Simulation summary

Q: What does HSE06+D3(BJ) give for 1T-CCl<sub>2</sub>Sc<sub>2</sub> (P-3m1)?
A: The conduction-band effective mass is 0.52 m₀.